DFT results

crystal  symmetry  system  functional  result
Ga3Rh2RuSc3  P-62m  (10-10) face, thickness t = 12.6 Å  r2SCAN meta-GGA  mean distance to the nearest neighbour 2.627 Å; distance between the film's outermost nuclei 10.77 Å; shortest distance between two atoms 2.581 Å
CuPd2Hf  -  (100)-oriented film, t_film ≈ 8 Å, surface ∥ parent {110}_tet, Au replacing the outermost Cu  DFT (PBEsol)  mean distance to the nearest neighbour 2.710 Å; height between the outermost atoms 6.237 Å; distance from a replaced site to the nearest atom of the rest of the film 2.827 Å
Hf3N2  R-3c  (10-11) face, thickness t = 9.1 Å  r2SCAN meta-GGA  mean distance to the nearest neighbour 2.160 Å; distance between the film's outermost nuclei 8.175 Å; shortest distance between two atoms 2.053 Å
aragonite (CaCO3)  -  (001) face, thickness t = 11.9 Å  HSE06 hybrid DFT  mean distance to the nearest neighbour 1.496 Å; distance between the film's outermost nuclei 10.76 Å; shortest distance between two atoms 1.258 Å
KAsF6  R-3m  (11-20) face, thickness t = 3.7 Å  HSE06 hybrid DFT  mean distance to the nearest neighbour 1.866 Å; distance between the film's outermost nuclei 2.430 Å; shortest distance between two atoms 1.731 Å
B2S2O9  C2  sheet, 1 layer  HSE06+D3  mean distance to the nearest neighbour 1.434 Å; height between the outermost atoms 7.157 Å; lattice constant a 4.188 Å; lattice constant b 7.748 Å
Al2AsSb  Amm2  (010) surface, 8.1 Å film  DFT (PBEsol)  mean distance to the nearest neighbour 2.584 Å; distance between the film's outermost nuclei 6.281 Å; shortest distance between two atoms 2.456 Å
Ga2PAs  -  (010)-oriented film, ~14 Å thick ({11-20} of the parent hexagonal lattice), outermost As replaced by Sb  DFT (PBEsol)  mean distance to the nearest neighbour 2.348 Å; height between the outermost atoms 12.76 Å; distance from a replaced site to the nearest atom of the rest of the film 2.543 Å
Ga2AuBa  -  (001)-oriented film, ca. 14 Å thick, in the ordered crystal's own setting, outermost Ga sites occupied by Cd  DFT (PBEsol)  mean distance to the nearest neighbour 2.816 Å; height between the outermost atoms 13.87 Å; distance from a replaced site to the nearest atom of the rest of the film 2.753 Å
Zn2CaP2  P-3m1  (10-11) face, thickness t = 9.2 Å  r2SCAN meta-GGA  mean distance to the nearest neighbour 2.464 Å; distance between the film's outermost nuclei 8.903 Å; shortest distance between two atoms 2.305 Å
GaAl2N2P  P3m1  (11-20) surface, 5.0 Å film  r2SCAN meta-GGA  mean distance to the nearest neighbour 1.928 Å; distance between the film's outermost nuclei 4.397 Å; shortest distance between two atoms 1.808 Å
Ra2AsI  R-3m  (11-20) face, thickness t = 4.9 Å  HSE06 hybrid DFT  mean distance to the nearest neighbour 3.240 Å; distance between the film's outermost nuclei 2.648 Å; shortest distance between two atoms 3.128 Å
Cu8AgPt3  -  (001)-oriented film, thickness ≈ 13 Å, indexed as {111} in the underlying cubic cell, Co substituted for the outermost Cu  DFT (PBEsol)  mean distance to the nearest neighbour 2.525 Å; height between the outermost atoms 10.65 Å; distance from a replaced site to the nearest atom of the rest of the film 2.552 Å
RuSc4Mg3  P4/mmm  (110) face, thickness t = 9.1 Å  r2SCAN meta-GGA  mean distance to the nearest neighbour 2.947 Å; distance between the film's outermost nuclei 6.924 Å; shortest distance between two atoms 2.594 Å
KRhF6  R-3m  (11-20) surface, 11.3 Å film  r2SCAN meta-GGA  mean distance to the nearest neighbour 1.982 Å; distance between the film's outermost nuclei 10.29 Å; shortest distance between two atoms 1.856 Å
Al4InP2As3  Cm  (010) face, thickness t = 8.0 Å  HSE06 hybrid DFT  mean distance to the nearest neighbour 2.388 Å; distance between the film's outermost nuclei 6.593 Å; shortest distance between two atoms 2.319 Å
IrYO4  P2_1/c  (001) face, thickness t = 3.6 Å  r2SCAN meta-GGA  mean distance to the nearest neighbour 1.920 Å; distance between the film's outermost nuclei 3.100 Å; shortest distance between two atoms 1.821 Å
BiBr3  P2_1/c  nanosheet, 1-layer-thick film  r2SCAN+D3(BJ)  mean distance to the nearest neighbour 2.879 Å; height between the outermost atoms 3.333 Å; lattice constant a 7.176 Å; lattice constant b 12.43 Å
Pt2SSe2Te  P2_1  nanosheet, thickness of 2 layers  r2SCAN+rVV10  mean distance to the nearest neighbour 2.379 Å; height between the outermost atoms 6.233 Å; mean spacing of the layers 4.356 Å
Cu5PtSc6  Cmmm  (010) face, thickness t = 20.5 Å  r2SCAN meta-GGA  mean distance to the nearest neighbour 2.733 Å; distance between the film's outermost nuclei 18.47 Å; shortest distance between two atoms 2.636 Å
WMoS3Se  Cm  sheet, 2 layers  r2SCAN+D3(BJ)  mean distance to the nearest neighbour 2.421 Å; height between the outermost atoms 9.582 Å; mean spacing of the layers 6.315 Å
Ti5Se4  I4/m  (110) face, thickness t = 20.3 Å  r2SCAN meta-GGA  mean distance to the nearest neighbour 2.589 Å; distance between the film's outermost nuclei 18.18 Å; shortest distance between two atoms 2.561 Å
CuSn2As3  Cc  (010) surface, 6.2 Å film  r2SCAN meta-GGA  mean distance to the nearest neighbour 2.437 Å; distance between the film's outermost nuclei 4.663 Å; shortest distance between two atoms 2.337 Å
SrIrCoB2  I-4m2  (100) surface, 7.5 Å film  r2SCAN meta-GGA  mean distance to the nearest neighbour 2.179 Å; distance between the film's outermost nuclei 5.887 Å; shortest distance between two atoms 1.950 Å
Ti2CoS4  C2/m  (100) face, thickness t = 11.0 Å  DFT (PBEsol)  mean distance to the nearest neighbour 2.257 Å; distance between the film's outermost nuclei 10.12 Å; shortest distance between two atoms 2.204 Å
SnPd2BaSb  P4/nmm  (100) face, thickness t = 9.3 Å  r2SCAN meta-GGA  mean distance to the nearest neighbour 2.788 Å; distance between the film's outermost nuclei 7.434 Å; shortest distance between two atoms 2.627 Å
TlSbTeO6  P312  (11-20) face, thickness t = 7.9 Å  r2SCAN meta-GGA  mean distance to the nearest neighbour 1.973 Å; distance between the film's outermost nuclei 8.059 Å; shortest distance between two atoms 1.793 Å
AlCr4  -  (110)-oriented film, thickness ≈ 9 Å, indexed as {310} in the underlying cubic cell, Mo substituted for the outermost Cr  DFT (PBEsol)  mean distance to the nearest neighbour 2.384 Å; height between the outermost atoms 8.329 Å; distance from a replaced site to the nearest atom of the rest of the film 2.269 Å
SnCdS2  P6_3mc  (11-20) face, thickness t = 4.0 Å  HSE06 hybrid DFT  mean distance to the nearest neighbour 2.511 Å; distance between the film's outermost nuclei 2.692 Å; shortest distance between two atoms 2.457 Å
RhCoP  P4/nmm  (101) surface, 9.0 Å film  r2SCAN meta-GGA  mean distance to the nearest neighbour 2.240 Å; distance between the film's outermost nuclei 7.751 Å; shortest distance between two atoms 2.194 Å
FeGaAl  I4mm  (110) surface, 10.7 Å film  r2SCAN meta-GGA  mean distance to the nearest neighbour 2.489 Å; distance between the film's outermost nuclei 9.468 Å; shortest distance between two atoms 2.457 Å
PbHfSr2O6  P2_1/c  (010) face, thickness t = 8.8 Å  HSE06 hybrid DFT  mean distance to the nearest neighbour 2.115 Å; distance between the film's outermost nuclei 7.907 Å; shortest distance between two atoms 1.922 Å